Calculated properties

Q: What does DFT (PBE) give for ordered Sn₀.₀₆₂₅Ge₀.₀₆₂₅Si₀.₈₇₅ in Cm (remark: doubtful: it includes the strain energy of another functional's geometry)?
A: The mixing energy relative to GeSi₇ and SnSi₇ in the C2/m structure is 2.616 meV atom⁻¹.